Crystal & Space group & Functional & Result \\
\hline
MnPdAuZn & I4̄m2 & r²SCAN & absolute value of eQV_zz/h at the gold nucleus 30.5 MHz; highest Au NQR frequency 15.3 MHz \\
Sr₂Rh₄IrSn₃ & P4̄m2 & r²SCAN & absolute value of eQV_zz/h at the iridium nucleus 175 MHz; highest Ir NQR frequency 87.3 MHz \\
LaRu2IrB2 & Cmmm & r²SCAN & absolute value of eQV_zz/h at the iridium nucleus 396 MHz; highest Ir NQR frequency 198 MHz; ruthenium electric field gradient (V_zz) 6.65 ×10²¹ V/m²; absolute value of eQV_zz/h at the ruthenium nucleus 74.0 MHz; highest Ru NQR frequency 21.6 MHz \\
KAu₂SbS₄ & I222 & r2SCAN+rVV10 & absolute value of eQV_zz/h at the gold nucleus 626 MHz; highest Au NQR frequency 314 MHz \\
RbHgPdCl₅ & C2/c & r2SCAN+rVV10 & absolute value of eQV_zz/h at the mercury nucleus 250 MHz; highest Hg NQR frequency 136 MHz \\
Mg₂Ir₃Zn & P6₃/mmc & r²SCAN & absolute value of eQV_zz/h at the iridium nucleus 556 MHz; highest Ir NQR frequency 279 MHz \\
CsAuSnS₃ & C2/m & r2SCAN+rVV10 & absolute value of eQV_zz/h at the gold nucleus 774 MHz; highest Au NQR frequency 387 MHz \\
BaMg₃Au & P2₁/m & r²SCAN & absolute value of eQV_zz/h at the gold nucleus 285 MHz; highest Au NQR frequency 162 MHz \\
Mg₂Ir₂Si₃ & C2/m & r²SCAN & absolute value of eQV_zz/h at the iridium nucleus 209 MHz; highest Ir NQR frequency 111 MHz \\
Ba₃Ir₄Sn₄ & I4̄3m & r²SCAN & absolute value of eQV_zz/h at the iridium nucleus 39.4 MHz; highest Ir NQR frequency 19.7 MHz \\
CsOsO₄ & I4₁/a & r²SCAN & absolute value of eQV_zz/h at the osmium nucleus 266 MHz; highest Os NQR frequency 133 MHz \\
NbPd₄Au & C2/m & r²SCAN & absolute value of eQV_zz/h at the gold nucleus 214 MHz; highest Au NQR frequency 110 MHz \\
Sc₄MgIr₂Cu & R3̄m & r²SCAN & absolute value of eQV_zz/h at the iridium nucleus 27.6 MHz; highest Ir NQR frequency 13.8 MHz \\
SrIrZnSn & R3m & r²SCAN & absolute value of eQV_zz/h at the iridium nucleus 523 MHz; highest Ir NQR frequency 262 MHz \\
Zr₂Ir₃Ge & R3̄m & r²SCAN & absolute value of eQV_zz/h at the iridium nucleus 298 MHz; highest Ir NQR frequency 160 MHz \\
LaAu₂Bi & P6₃/mmc & r2SCAN+rVV10 & absolute value of eQV_zz/h at the gold nucleus 122 MHz; highest Au NQR frequency 61.0 MHz \\